DFT results

We ran HSE06 hybrid DFT on O vacancy with added N near the amorphous Al₂O₃/amorphous InGa₃Zn₂O₈ interface (0.3 Å into the amorphous InGa3Zn2O8 from interface 1) (remark: one site in one model; includes a wider rearrangement of the stack; a lower structure may be missing; the passivant doesn't stay bonded at the defect; a nearby site is lower; a lower state of another sort isn't counted; an unsure charge correction; its depth differs with its charge; not checked against measurements) and found that its energy gain on capture of a free N atom (positive if bound), Fermi level at the a-InGa₃Zn₂O₈ valence band maximum is 6.02 eV.
When 6-atom palladium cluster on the (111) surface of silver (lowest form found, unreacted with the surface) is calculated with DFT (PBEsol) (remark: the same calculation in r2SCAN+rVV10 missed its lab check; rests on an intact structure that is metastable against reacting with the surface), the binding energy per atom relative to isolated adatoms (positive = bound) is 0.65 eV, the detachment energy of one atom to an isolated adatom is 0.94 eV, the E_form per atom (vs. bulk metal) is 0.82 eV, the cohesive energy per atom of the adsorbed cluster, including its bonding to the surface, vs. free atoms (positive = bound) is 3.62 eV, the E_4 + E_2 − EN (adsorbed clusters, N the total number of atoms) is 1.35 eV and the E_3 + E_3 − EN (adsorbed clusters, N the total number of atoms) is 1.38 eV.
We ran r2SCAN-D4/SMD//B3LYP-D4 on the aqueous cleavage of the W-O bond of WO2(OH)-OWO2OH (a cluster model of WO3) by H3PO4 (2 further explicit waters, etchant at 1 mol/L, a path on which the metal first binds the new group) (remark: this method missed its lab check; includes the metal's uptake of water; the metal may hold too few waters; forms with a further bridge, which can be much lower, were left out) and found that its free energy of the pre-reaction complex with respect to the isolated reactants at 25 °C is -35.4 kJ mol⁻¹, its ΔG of TS1 for W-O bond formation at 25 °C with respect to the separate reactants is -33.2 kJ mol⁻¹, its ΔG(INT) relative to isolated reactants (bond unbroken, new metal-bound group other than H₂O, T = 25 °C) is -41.8 kJ mol⁻¹, its Gibbs free energy of TS2 (W–O bond cleavage) relative to the separated reactants at 25 °C is -9.3 kJ mol⁻¹ and its ΔG of the product complex vs. separated reactants (25 °C) is -23.8 kJ mol⁻¹.
When the third transition state in the aqueous oxidation of the Ge-Si bond of Ge(OSiH3)(SiH3)2-SiH3 (a cluster model of SiGe under its native oxide) by H2O2 (3 further explicit waters, etchant at 1 mol/L, multistep oxidation; at this point: Ge-O forms, O-O breaks and 2 H transfers) is calculated with ωB97M-V/SMD//B3LYP-D4, the WBI(Ge–Si_leaving) is 0.19.